Simulation summary

## bare Ru(0001), reaction CoCp2 → Co(C5H5)* + C5H5* (CoCp2 = bis(cyclopentadienyl)cobalt) at a full inhibitor layer of acetic acid (bound by AcOH → C2H3O2* + ½ H2; 7.6 per nm²), 1.57 nm² cell, gas at 10 Pa
transition-state theory on rev-vdW-DF2//r2SCAN+rVV10 results
remark: not checked against measurements; an inhibitor lifts off the surface, over an unknown barrier; from a constrained structure, not a true saddle; includes a rearrangement of the surface; the final products' energy is unknown; the inhibitors move aside, over an unknown barrier; with estimated vibrations
log10 of the net rate per site in s⁻¹, ignoring competing reactions (150 °C): -55.2
log10 of the net rate per site in s⁻¹, ignoring competing reactions (250 °C): -44.9
log10 of the net rate per site in s⁻¹, ignoring competing reactions (350 °C): -37.9

## clean copper (111) surface, reaction [C5H4N]* + HfCp2Me2 → Me* + [C5H4N]Hf(C5H5)2Me* (HfCp2Me2 = bis(cyclopentadienyl)dimethylhafnium) at a full inhibitor layer of pyridine (bound by pyridine → C5H4N* + ½ H2; 4.7 per nm²), less one molecule per cell,, A = 1.48 nm², P = 10 Pa
transition-state theory on r2SCAN+rVV10 results
remark: not checked against measurements; an unconfirmed saddle; the product can fall back, so it assumes a further step that takes 1 s; with estimated vibrations
log10 of the net rate per site in s⁻¹, ignoring competing reactions (150 °C): -27.0
log10 of the net rate per site in s⁻¹, ignoring competing reactions (250 °C): -24.6
log10 of the net rate per site in s⁻¹, ignoring competing reactions (350 °C): -22.9